## Ca₄N₂ClI (R3̄m, no. 166), biaxially strained by +2.4% in the (112̄0) plane, cell otherwise fixed
r2SCAN+D4 results
strain energy per atom: 10.17 meV/atom
average in-plane stress (tensile positive): 3.101 GPa

## I (P2/c), +1% biaxial strain in the (001) plane
LDA results
strain energy per atom: 0.273 meV/atom
average in-plane stress (tensile positive): 0.122 GPa

## ScGaAl₂N₄ (Pm, no. 6), (100) in-plane biaxial strain of -0.5%
PET-OMat-S (machine-learned potential) results
strain energy per atom: 0.618 meV/atom
average in-plane stress (tensile positive): -1.680 GPa

## Sn₇Ge₄Si (P3m1, no. 156), (0001) in-plane biaxial strain of +0.8%
MACE-MPA-0 (machine-learned potential) results
strain energy per atom: 0.898 meV/atom
average in-plane stress (tensile positive): 0.596 GPa

## InGa₄P₃Sb₂ (R3m, no. 160), (0001) in-plane biaxial strain of +3%
PBEsol results
strain energy per atom: 17.92 meV/atom
average in-plane stress (tensile positive): 3.721 GPa

## wurtz-kesterite Ag₂ZnSiS₄, -2% [001] uniaxial strain
MACE-MPA-0 (machine-learned potential) results
strain energy per atom: 1.240 meV/atom
longitudinal stress in uniaxial tension (+) or compression (−): -0.901 GPa

## Cs₂H₂FCl₃ (Fmm2, no. 42), +1.2% [100] uniaxial strain
PBEsol results
strain energy per atom: 0.175 meV/atom
longitudinal stress in uniaxial tension (+) or compression (−): 0.173 GPa

## In₄N₂PSb (P3m1, no. 156), (0001) in-plane biaxial strain of -1%
HSEsol results
remark: doubtful
strain energy per atom: 1.911 meV/atom

## silicon monophosphide (C2/m, no. 12), +1.5% [010] uniaxial strain
r2SCAN+D4 results
strain energy per atom: 2.274 meV/atom
longitudinal stress in uniaxial tension (+) or compression (−): 2.328 GPa

## Ga₅AlN₆ (Cmmm, no. 65), (001) in-plane biaxial strain of -1%
MS-B86bl results
strain energy per atom: 2.330 meV/atom
average in-plane stress (tensile positive): -3.866 GPa

## Cd3Zn2Te5 (R3m), -1.5% uniaxial strain along [11-20]
Stillinger-Weber (force field) results
strain energy per atom: 1.364 meV/atom
longitudinal stress in uniaxial tension (+) or compression (−): -0.911 GPa

## Mg2Zn2STe3 (Pmm2), +1% uniaxial strain along [100]
r²SCAN results
strain energy per atom: 0.483 meV/atom
longitudinal stress in uniaxial tension (+) or compression (−): 0.538 GPa